Calculated properties

1. Ge2SbAsTe5 (P3m1), (0001) biaxial strain, ε = +0.8%: rev-vdW-DF2 relative change in the (0001) interplanar spacing -0.809 %